r2SCAN predicts that trigonal Pt2CuZn3 [P-3m1] has an occupation n_5d per Pt atom of 9.4, a centroid of the occupied Pt 5d PDOS (E_F = 0) of -3.58 eV, an occupation n_3d per Cu atom of 9.8, a centroid of the occupied Cu 3d PDOS (E_F = 0) of -3.13 eV, an occupation n_3d per Zn atom of 10 and a centroid of the occupied Zn 3d PDOS (E_F = 0) of -7.60 eV.
r²SCAN+rVV10 gives monoclinic Fr2Li3Br5 [C2/m] an occupation n_4p per Br atom of 5.8 and a VBM-referenced center of mass of the occupied Br 4p partial DOS of -0.96 eV.
r2SCAN predicts that rhombohedral lanthanum sulphate [R-3c] has an occupation n_5d per La atom of 1.0, a VBM-referenced center of mass of the occupied La 5d partial DOS of -3.86 eV, an occupation n_4f per La atom of 0.2, a VBM-referenced center of mass of the occupied La 4f partial DOS of -2.45 eV, an occupation n_3p per S atom of 1.2 and a VBM-referenced center of mass of the occupied S 3p partial DOS of -5.80 eV.
r2SCAN gives hexagonal TiNi6In [P-6m2] an occupation n_3d per Ti atom of 2.9, a centroid of the occupied Ti 3d PDOS (E_F = 0) of -2.46 eV, an occupation n_3d per Ni atom of 8.9, a centroid of the occupied Ni 3d PDOS (E_F = 0) of -1.88 eV, an occupation n_5s per In atom of 1.2 and a centroid of the occupied In 5s PDOS (E_F = 0) of -7.16 eV.
r²SCAN+rVV10 gives cubic Ca4SbTe3 [Pm-3m] an occupation n_5p per Te atom of 5.3 and a centroid of the occupied Te 5p PDOS (E_F = 0) of -1.80 eV.
r2SCAN predicts that La2MgSn [Fm-3m] has an occupation n_5d per La atom of 2.5, a centroid of the occupied La 5d PDOS (E_F = 0) of -1.66 eV, an occupation n_4f per La atom of 0.1, a centroid of the occupied La 4f PDOS (E_F = 0) of -1.15 eV, an occupation n_5s per Sn atom of 1.4 and a centroid of the occupied Sn 5s PDOS (E_F = 0) of -7.37 eV.
r²SCAN+rVV10 predicts that trigonal ordered Hg0.8Cd0.2Te [P3m1] has an occupation n_5d per Hg atom of 10, a centroid of the occupied Hg 5d PDOS (E_F = 0) of -7.05 eV, an occupation n_4d per Cd atom of 10, a centroid of the occupied Cd 4d PDOS (E_F = 0) of -8.72 eV, an occupation n_5s per Te atom of 1.9 and a centroid of the occupied Te 5s PDOS (E_F = 0) of -11.31 eV.
r²SCAN+rVV10 gives monoclinic BiAs3S6 [P21/m] an occupation n_6s per Bi atom of 1.9, a VBM-referenced center of mass of the occupied Bi 6s partial DOS of -10.29 eV, an occupation n_6p per Bi atom of 2.2, an occupation n_4s per As atom of 1.9, a VBM-referenced center of mass of the occupied As 4s partial DOS of -10.13 eV and an occupation n_4p per As atom of 2.6.
r²SCAN+rVV10 gives Hg(NH2)Cl [Pmma] an occupation n_3p per Cl atom of 5.7 and a VBM-referenced center of mass of the occupied Cl 3p partial DOS of -1.33 eV.
r²SCAN+rVV10 predicts that orthorhombic K2AsH [Cmcm] has an occupation n_1s per H atom of 1.0 and a VBM-referenced center of mass of the occupied H 1s partial DOS of -5.90 eV.
r2SCAN gives monoclinic Mn3FeAs4 [P2/m] an occupation n_3d per Mn atom of 5.6, a centroid of the occupied Mn 3d PDOS (E_F = 0) of -3.36 eV, an occupation n_3d per Fe atom of 6.7, a centroid of the occupied Fe 3d PDOS (E_F = 0) of -2.86 eV, an occupation n_4s per As atom of 1.8 and a centroid of the occupied As 4s PDOS (E_F = 0) of -11.53 eV.
r²SCAN+U gives monoclinic K3CuPd2F9 [C2/m] an occupation n_3p per K atom of 6.0, a VBM-referenced center of mass of the occupied K 3p partial DOS of -12.37 eV, an occupation n_3d per Cu atom of 9.1, a VBM-referenced center of mass of the occupied Cu 3d partial DOS of -3.83 eV, an occupation n_4d per Pd atom of 8.3 and a VBM-referenced center of mass of the occupied Pd 4d partial DOS of -2.07 eV.
r2SCAN predicts that cubic Pu3Pb [Pm-3m] has an occupation n_6p per Pb atom of 2.4 and a centroid of the occupied Pb 6p PDOS (E_F = 0) of -2.17 eV.
r2SCAN gives tetragonal Zr2TiAuC [P4/mmm] an occupation n_4d per Zr atom of 3.0, a centroid of the occupied Zr 4d PDOS (E_F = 0) of -2.44 eV, an occupation n_3d per Ti atom of 2.8, a centroid of the occupied Ti 3d PDOS (E_F = 0) of -1.93 eV, an occupation n_5d per Au atom of 9.5 and a centroid of the occupied Au 5d PDOS (E_F = 0) of -4.83 eV.
r²SCAN+rVV10 predicts that monoclinic C14H13NO4S [P21] has an occupation n_2p per C atom of 2.8, a VBM-referenced center of mass of the occupied C 2p partial DOS of -4.44 eV, an occupation n_1s per H atom of 0.7, a VBM-referenced center of mass of the occupied H 1s partial DOS of -5.63 eV, an occupation n_2p per O atom of 4.7 and a VBM-referenced center of mass of the occupied O 2p partial DOS of -4.00 eV.
r2SCAN gives tetragonal CaRh4Sn6 [I-42m] an occupation n_4d per Rh atom of 8.5, a centroid of the occupied Rh 4d PDOS (E_F = 0) of -2.99 eV, an occupation n_5s per Sn atom of 1.4, a centroid of the occupied Sn 5s PDOS (E_F = 0) of -7.89 eV, an occupation n_5p per Sn atom of 2.6 and a centroid of the occupied Sn 5p PDOS (E_F = 0) of -3.46 eV.
r²SCAN+rVV10 gives monoclinic Rb2TlPa3Se8 [Cm] an occupation n_4p per Rb atom of 6.0, a centroid of the occupied Rb 4p PDOS (E_F = 0) of -11.70 eV, an occupation n_6s per Tl atom of 1.9, a centroid of the occupied Tl 6s PDOS (E_F = 0) of -5.73 eV, an occupation n_6p per Tl atom of 1.0 and an occupation n_6d per Pa atom of 2.5.
r²SCAN+rVV10 predicts that tetragonal KIn(C2O4)2·4H2O [I41/a] has an occupation n_3p per K atom of 6.0, a VBM-referenced center of mass of the occupied K 3p partial DOS of -9.99 eV, an occupation n_5s per In atom of 0.6, a VBM-referenced center of mass of the occupied In 5s partial DOS of -6.03 eV, an occupation n_5p per In atom of 0.8 and a VBM-referenced center of mass of the occupied In 5p partial DOS of -5.37 eV.
r²SCAN+rVV10 predicts that orthorhombic CoVSe3 [Ama2] has an occupation n_3d per Co atom of 7.5, a VBM-referenced center of mass of the occupied Co 3d partial DOS of -2.79 eV, an occupation n_3d per V atom of 3.8, a VBM-referenced center of mass of the occupied V 3d partial DOS of -2.07 eV, an occupation n_4p per Se atom of 4.5 and a VBM-referenced center of mass of the occupied Se 4p partial DOS of -3.17 eV.
r2SCAN predicts that monoclinic YPd3As2 [C2/m] has an occupation n_4d per Y atom of 2.0, a centroid of the occupied Y 4d PDOS (E_F = 0) of -3.00 eV, an occupation n_4d per Pd atom of 9.2, a centroid of the occupied Pd 4d PDOS (E_F = 0) of -3.54 eV, an occupation n_4s per As atom of 1.6 and a centroid of the occupied As 4s PDOS (E_F = 0) of -12.12 eV.
r2SCAN predicts that monoclinic lanthanum ultraphosphate [P21/c] has an occupation n_2p per O atom of 4.9 and a VBM-referenced center of mass of the occupied O 2p partial DOS of -2.93 eV.
r²SCAN+rVV10 predicts that PdZrTe3 [P21/m] has an occupation n_5p per Te atom of 4.2 and a centroid of the occupied Te 5p PDOS (E_F = 0) of -2.72 eV.
r2SCAN predicts that monoclinic GdYRu2Si4 [Pm] has an occupation n_4d per Ru atom of 7.6, a centroid of the occupied Ru 4d PDOS (E_F = 0) of -2.92 eV, an occupation n_3p per Si atom of 2.8 and a centroid of the occupied Si 3p PDOS (E_F = 0) of -3.77 eV.
r2SCAN predicts that monoclinic NiRhAs4 [P21/c] has an occupation n_3d per Ni atom of 8.7, a centroid of the occupied Ni 3d PDOS (E_F = 0) of -2.25 eV, an occupation n_4d per Rh atom of 8.2, a centroid of the occupied Rh 4d PDOS (E_F = 0) of -2.55 eV, an occupation n_4s per As atom of 1.7 and a centroid of the occupied As 4s PDOS (E_F = 0) of -10.75 eV.
r²SCAN+rVV10 gives monoclinic AgHg2InSe4 [Cm] an occupation n_4d per Ag atom of 9.8, a centroid of the occupied Ag 4d PDOS (E_F = 0) of -3.47 eV, an occupation n_5d per Hg atom of 10, a centroid of the occupied Hg 5d PDOS (E_F = 0) of -6.97 eV, an occupation n_5s per In atom of 1.0 and a centroid of the occupied In 5s PDOS (E_F = 0) of -6.60 eV.
r²SCAN+rVV10 predicts that monoclinic C11H13NO2 [C2] has an occupation n_2p per N atom of 3.5 and a VBM-referenced center of mass of the occupied N 2p partial DOS of -4.12 eV.
r²SCAN+rVV10 gives monoclinic C6H13NO4 [P2/c] an occupation n_2p per N atom of 2.3 and a VBM-referenced center of mass of the occupied N 2p partial DOS of -6.23 eV.
r²SCAN+rVV10 predicts that CsCrSnS4 [Pm] has an occupation n_5p per Cs atom of 6.0, a VBM-referenced center of mass of the occupied Cs 5p partial DOS of -8.13 eV, an occupation n_3d per Cr atom of 4.6, a VBM-referenced center of mass of the occupied Cr 3d partial DOS of -1.64 eV, an occupation n_5s per Sn atom of 1.2 and a VBM-referenced center of mass of the occupied Sn 5s partial DOS of -7.67 eV.
r²SCAN+U predicts that monoclinic Mo2O2(PO4)(P2O7) [P21/c] has an occupation n_4d per Mo atom of 3.4, a VBM-referenced center of mass of the occupied Mo 4d partial DOS of -5.39 eV, an occupation n_3p per P atom of 1.0, a VBM-referenced center of mass of the occupied P 3p partial DOS of -6.70 eV, an occupation n_2p per O atom of 4.9 and a VBM-referenced center of mass of the occupied O 2p partial DOS of -4.32 eV.
r2SCAN predicts that tetragonal Sr2MgIn8 [P4/mmm] has an occupation n_5s per In atom of 1.4, a centroid of the occupied In 5s PDOS (E_F = 0) of -5.03 eV, an occupation n_5p per In atom of 2.1 and a centroid of the occupied In 5p PDOS (E_F = 0) of -2.42 eV.
r2SCAN gives monoclinic Ba8RhCuAu2 [P2/m] an occupation n_5p per Ba atom of 6.0, a centroid of the occupied Ba 5p PDOS (E_F = 0) of -14.44 eV, an occupation n_4d per Rh atom of 9.1, a centroid of the occupied Rh 4d PDOS (E_F = 0) of -1.88 eV, an occupation n_3d per Cu atom of 9.9 and a centroid of the occupied Cu 3d PDOS (E_F = 0) of -3.02 eV.
r2SCAN predicts that orthorhombic-I HfO2 [Pbca] has an occupation n_5d per Hf atom of 1.6, a VBM-referenced center of mass of the occupied Hf 5d partial DOS of -3.33 eV, an occupation n_2p per O atom of 4.9 and a VBM-referenced center of mass of the occupied O 2p partial DOS of -2.29 eV.